DFT results

Crystal & Symmetry & System & Theory & Remark & Result \\
\hline
α-cristobalite SiO2(101) with 4.9 Q³ silanols/nm² & - & O atom (in C2H7HfO3Zn; bonded to Zn and Hf; accepting an H bond from O) of the adsorbed product of the step Hf-O-H* + ZnEt2 → Hf-O-ZnEt* + C2H6 (earlier: HfCl4 binds at O-H and loses Cl as HCl, then H2O replaces the grafted group's Cl with OH, releasing HCl (three times)), coverage 0.61 per nm² & r2SCAN ΔSCF on r2SCAN+rVV10 geometries & its lab check passed, but had no case like this; the product may have lower forms & binding energy E_b of the oxygen 1s level with respect to the vacuum level of the surface without adsorbates (calibrated to one measured line) 535.94 eV; O 1s binding energy shift relative to the substrate peak -2.03 eV; initial-state component of the O 1s binding energy shift with respect to the substrate line -0.98 eV; O 1s final-state shift vs. the substrate line -1.05 eV \\
CH3CH2CH2(ads) on Rh(111) & - & - & rev-vdW-DF2 & - & net Bader charge of the adsorbate -0.10 e; adsorbate-induced work function change, one adsorbate per 1.01 nm² -0.69 eV; highest harmonic vibrational frequency of the adsorbate 3015 cm^-1 \\
Nb–Te pair (neutral atoms, isolated) & - & lowest electronic state found, classical scattering by the repulsive part of the potential, by centre-of-mass energy & scalar-relativistic MP2 & not checked against measurements & σ_m at 100 eV 5.56 Å²; σ_m at 300 eV 3.47 Å²; σ_m at 1000 eV 1.90 Å²; σ_m at 3000 eV 1.03 Å² \\
a Ga vacancy with added H near the interface of amorphous SiO2 on amorphous InGaZnO4 (model 2) & - & 2.4 Å into the amorphous InGaZnO4 from interface 1 & HSE & one site in one model & net magnetic moment (spin only) in charge state -2 0.00 μ_B; closest-neighbor bond length of the H atom, to O, charge state -2 0.969 angstrom; intrinsic atomic orbital charge, H atom, q = -2 0.40 e \\
Mg-Zr co-doped wurtzite AlN with 16.7% Mg and 16.7% Zr on the cation sites & - & (0001) film at -1% biaxial strain, one quasi-random Al32Mg8Zr8N48 cell & DFT-LDA & the same calculation in r2SCAN+rVV10 missed its lab check & electronic dielectric constant in the basal plane 5.32; ε_∞ parallel to c 5.58 \\
interstitial H near the interface of pseudomorphic Si on Si0.75Ge0.25(001) & - & 1.3 Å into the Si from interface 1, bonded to 2 Si at charge +1, bonded to 1 Si at charge -1 & HISS & one site in one model; the same calculation in HSE06 missed its lab check & E(+1/-1) − E_V, with E_V of Si0.75Ge0.25 0.83 eV \\
H interstitial at the asymmetric 70° (10 -6 -4 1)/(8 -6 -2 -9) grain boundary in hcp Ru & - & site ranked 3 of 112 from the most stable by a learned potential, 0.99 solute atoms per nm² & r²SCAN & not checked against measurements & segregation energy relative to the most stable bulk Ru site (negative = bound) -0.36 eV \\
perovskite-type SrTiO3 in which tin replaces 7 of the titanium atoms in 8 formula units & - & one quasi-random cell, stress-free, space group P-1, pseudocubic axes a ≤ b ≤ c, single domain at 0 K and fixed strain & DFT-LDA & the same calculation in r2SCAN+rVV10 missed its lab check; omits the quantum motion that keeps real SrTiO3 non-polar & lowest principal static k-value 18.6; intermediate principal static relative permittivity 19.8; static dielectric constant ε_s (largest principal component) 22.2 \\
amorphous TiO2 with 4.1 OH per nm² & - & reaction [C4H11O3P]* + Ru(tmm)(CO)3 → [C4H11O3P]Ru(tmm)(CO)2* + CO (Ru(tmm)(CO)3 = tricarbonyl(trimethylenemethane)ruthenium) at a full inhibitor layer of butylphosphonic acid (bound by BuPO3H2 + OH* → PC4H10O3* + H2O; 3.4 per nm²), 1.46 nm² cell, gas at 10 Pa & transition-state theory on ωB97M-V//r2SCAN+rVV10 & not checked against measurements; an unconfirmed saddle; one patch of a glass that a learned potential made; the separated products may be too high; with estimated vibrations & log10(net TOF / s⁻¹) at 150 °C, without competing reactions -11.6; log10(net TOF / s⁻¹) at 250 °C, without competing reactions -9.6; log10(net TOF / s⁻¹) at 350 °C, without competing reactions -8.2 \\
gas-phase DEA pathway of GaH3(C2H4) with GaH3⁻ as the ionic fragment and C2H4 as the neutral fragment & - & - & B2GP-PLYP-D3(BJ)//ωB97X-D3(BJ) & not checked against measurements & thermochemical onset at 0 K 0.13 eV \\
W (110), bare & - & reaction Hf(NMe2)4 → C8H23HfN4* + H* (by C-H scission; Hf(NMe2)4 = tetrakis(dimethylamido)hafnium) at a full inhibitor layer of p-toluidine (bound by toluidine → C7H8N* + ½ H2; 2.0 per nm²), less one molecule per cell,, 1.48 nm² cell & r2SCAN+rVV10 & - & d(C–H) of the reacting pair at the TS 1.44 angstrom; d(H–W) of the reacting pair at the TS 1.83 angstrom; d(C–W) of the reacting pair at the TS 2.38 angstrom \\
gaseous Ru(CO)4 & - & - & ωB97M-V//PBE0-D3(BJ) & - & spin multiplicity of the ground state 1 \\
oxygen vacancy near the a-Al2O3/a-SiO2 interface & - & 2.1 Å into the amorphous Al2O3 from interface 1 & HISS & one site in one model; an unsure charge correction; a lower structure may be missing; the same calculation in HSE06 missed its lab check & defect level (+2/0) above E_V of a-Al2O3 4.67 eV \\
process e⁻ + RhH(PF3) → RhH + PF3⁻ (dissociative attachment, gas phase) & - & - & r2SCAN-D4//ωB97X-D3(BJ) & not checked against measurements & thermochemical onset at 0 K 2.44 eV \\
polar orthorhombic (Pca21) ZrO2 with Ba on 3.12% of the cation sites and compensating vacancies on 1.56% of the O sites & - & (111) film at +3% biaxial strain, one quasi-random Zr31BaO63 cell & r²SCAN & not checked against measurements & a 5.381 angstrom; b-axis lattice constant 5.141 angstrom; unit-cell edge c 5.170 angstrom \\
gas-phase reaction SiCl3(CH2CH2CH3) + cyclo[OSiH2OSiH2OSiH2] → SiCl2(CH2CH2CH3)(OSiH2OSiH2OSiH2Cl) & - & second reactant: a molecular model of a siloxane ring of three Si; surface modeled: silica & ωB97M-V//ωB97X-D3(BJ) & not checked against measurements; part of the path wasn't followed, so the barrier may be higher & 298 K activation enthalpy for the singlet channel measured from the separated-reactant asymptote 109.1 kJ mol⁻¹ \\
hydrolysis of the Si–Ge bond in the SiGe cluster model SiH(OH)2-GeH3 by H2O in aqueous solution & - & 3 further explicit waters, in pure water, an alternative to the lowest path found, direct path with no adduct & ωB97M-V/SMD//B3LYP-D4 & this method missed its lab check; ωB97M-V's barriers for Ge and SiGe are far above those from measured etch rates & activation free energy at 25 °C (largest rise from the reactants or any earlier minimum) 78.6 kJ mol⁻¹ \\
Mn on the Si sublattice at the (011) twin in C54 TiSi2 & - & 0.88 solute atoms per nm², with a the shortest axis and c the longest & GGA-PBEsol & not checked against measurements & E_seg at the most stable site vs. the same site type in bulk TiSi2 (negative if bound) -0.53 eV \\
NiSi2 (nickel disilicide) & Fm-3m & isolated [100] nanowire with a diameter of 1.66 nm, made, 90 atoms per repeat, as Ni30Si60 & r²SCAN & - & Fermi-level DOS per atom 0.308 states/(eV atom) \\
monoclinic zirconia & P2_1/c & pair made of Ti substituting for Zr and Si substituting for Zr (Ti_Zr–Si_Zr), charge 0, C1 symmetry, local vibrational mode: the 3rd highest of 3 & PBEsol at r2SCAN's lattice & its lab check passed, but had no case like this; the structure may be metastable in r2SCAN; may lie within the host's longitudinal optical band & ω_harm 818 cm^-1 \\
BaAg2 & P6/mmm & - & PBEsol + Boltzmann transport with electron-phonon scattering & the same calculation in r2SCAN missed its lab check on Hall coefficients for a constant mean free path & weak-field ordinary Hall coefficient at 295 K with the magnetic field along the a axis -5.23 ×10⁻¹⁰ m³/C; low-field ordinary R_H (295 K, H ∥ c) -7.40 ×10⁻¹⁰ m³/C; ordinary ⟨R_H⟩ (295 K, B → 0, orientation average) -5.95 ×10⁻¹⁰ m³/C; Hall mobility μ_H limited by electron-phonon scattering (T = 295 K, from orientationally averaged quantities) 41 cm² V⁻¹ s⁻¹ \\
β-gallium oxide & - & Cr substituting for Ga (Cr_Ga), charge +1, spin 1, on the Ga site with 6 O at a mean 2.00 Å, about Cs symmetry, nucleus: Ga with 6 O at 1.93 to 2.12 Å, 3.14 Å from the atom with the most spin, mean of 2 alike & PBEsol on HSE06 geometries & - & ⁶⁹Ga quadrupolar coupling constant C_Q 9.83 MHz; N↑ − N↓ in the atom's Voronoi cell 0.003 electrons \\
SiH2N(CH3)2(ads) → N(CH3)2(ads) + SiH2(ads) on IrSi(011) with Si termination, axes b < a < c & - & - & optB88-vdW//rev-vdW-DF2 & not checked against measurements & reaction energy with each species adsorbed separately 0.37 eV \\
electron-attachment-induced dissociation of gaseous CuCl into Cl⁻ and a neutral copper atom & - & - & PBE0-D3(BJ)//ωB97X-D3(BJ) & not checked against measurements & thermochemical onset at 0 K 0.10 eV \\
D019 Al3Y(0001) with one adsorbed N atom per cell & - & 137 Å² surface cell & r2SCAN + Boltzmann transport & this method missed its lab check on pure metals; includes a change of the whole surface's reconstruction & degree of diffuse electron scattering, 1 - p (0 when purely specular) 0.694; Δρ·d per surface, thick-film limit 41.64 μΩ cm nm; defect cross-section for diffuse scattering 49.9 Å²; increase in ρt over the clean surface, normalized to 1 defect per nm² 29.93 μΩ cm nm \\
gas-phase reaction Al(nPr)Cl2 → AlCl2 + nPr & - & - & a collision-limit estimate on ωB97M-V//PBE0-D3(BJ) & not checked against measurements & upper limit of log10 k∞ (k∞ in s⁻¹) at 200 °C -18.2; upper limit of log10 k∞ (k∞ in s⁻¹) at 300 °C -11.6; upper limit of log10 k∞ (k∞ in s⁻¹) at 400 °C -7.0 \\
In-As cleavage by aqueous acetic acid in an In(OH)2(H2O)-AsH2 cluster representing InAs & - & 3 further explicit waters, etchant at 1 mol/L, a path on which the metal first binds the new group & PBE0-D3(BJ)/SMD//B3LYP-D4 & this method missed its lab check; the change with temperature is unreliable; the metal has fewer neighbors than in many solids, so may react far more easily than its film; the metal may hold too few waters; ωB97M-V's barriers on metals are below measured ones & per-bond log10 TST rate (rate in s⁻¹) for 1 M etchant at T = 80 °C 0.0 \\
Pt (111), bare & - & reaction [C5H14NSi]* + HfCl4 → Cl* + [C5H14NSi]HfCl3* at a full inhibitor layer of (dimethylamino)trimethylsilane (bound by SiMe3(NMe2) → SiC5H14N* + ½ H2; 1.8 per nm²), 1.67 nm² cell & r2SCAN+rVV10 & not checked against measurements & ΔE, separated reactants → adsorbed products -1.13 eV \\
contact between two (001) faces of CoSi in the B20 structure with 7.8 chlorine atoms per square nanometer in between & - & listed from the bottom up, close-packed rows parallel & r2SCAN + Landauer transport & this method missed its lab check on sharp joins of pure metals; an idealized interface; sensitive to the cell, as the crystal has few channels & RA product 333 fΩ m²; mean electron reflectivity 95.6 %; Landauer–Büttiker conductance per unit area 0.002872 ×10¹⁵ S/m² \\
hafnium vacancy defect on the (110)-oriented surface of CuAl2-type Hf2Si terminated by Hf atoms & - & top atoms shifted to the lowest form found in the cut's own cell & GGA-PBEsol & the same calculation in r2SCAN missed its lab check on pure metals' adatoms; a lower path may exist; this form of the face wouldn't be stable in equilibrium & energy barrier to migration parallel to [1-1-1] 2.38 eV; ΔE_f + ΔE_m for diffusive transport along [1-1-1], stoichiometric crystal at 300 °C 3.08 eV; E_m⊥, migration barrier perpendicular to the [1-1-1] direction 3.52 eV; activation energy for diffusion perpendicular to [1-1-1] (formation + migration), stoichiometric crystal at 300 °C 4.21 eV \\
NH2 adsorbate on the Ni/Si-terminated NiSi(111) facet & - & - & r2SCAN+rVV10//rev-vdW-DF2 & the same calculation in rev-vdW-DF2 missed its lab check & formation energy w.r.t. NH3(g) + H2(g) -1.20 eV \\
amorphous Al2O3 surface bearing 7.2 OH groups per nm² & - & reaction PH2(tBu) → C4H10P* + H* (by P-H scission, with the H going to the surface's O; PH2(tBu) = (tert-butyl)phosphine), 1.11 nm² cell & r2SCAN+rVV10 & one patch of a glass that a learned potential made; the slab has a lower form & r(H–O) for the bond formed, product structure 0.98 angstrom; r(P–Al) for the bond formed, product structure 2.37 angstrom \\